Simulation summary

Calculations on the (111) surface plane of Rh (metallic rhodium) (thickness t = 4.4 Å) with PBE yield a γ_surf of 2.0 J/m^2.

Calculations on B11 CuTi (001) (thickness t = 11.9 Å) with PBE yield a density of electronic states g(E) within roughly 0.2 eV on either side of the Fermi level of 1.161 states/eV per atom.

Calculations on Sb on the Ge site in beta-germanium(IV) nitride (space group P63/m) (1/12 substitution) with LDA (remark: doubtful: it includes the strain energy of another functional's geometry) yield a substitution energy of 3.5 eV.

Calculations on Zn2Cd3S3Se2 (11-20) (space group R3m) (thickness t = 4.1 Å) with LDA yield an ionisation energy of 6.2 eV.

Calculations on Al2InSb3 (space group P3m1) with r2SCAN yield a cell volume per atom of 31 A^3/atom.

Calculations on a neutral O vacancy defect (site 5 of 8) in VTaAl2O8 (space group Cm) (36-atom supercell) with PBEsol yield a mean outward relaxation of the nearest neighbours around the defect of 0.369 Å and a maximum host-atom displacement Δr_max of 0.509 Å.

With PBEsol+D3, we obtain for As substituting for Se (next to 3 Cd and 3 Sn) in SnCd2Se2Te (space group P3m1) (1 in 8) a density of electronic states g(E) within roughly 0.4 eV on either side of the Fermi level of 0.199 states/eV per atom.

Calculations on a neutral As vacancy defect in WZ aluminium arsenide (supercell size: 72 atoms, chemical potential limit: Al-rich) with PBE+D3 (remark: doubtful: it includes the strain energy of another functional's geometry) yield a formation energy of 3.0 eV.